Si₂TiV (Pmmm) / rSCAN (remark: doubtful: it includes the strain energy of another functional's geometry) / formation energy from the elements: -0.4 eV/atom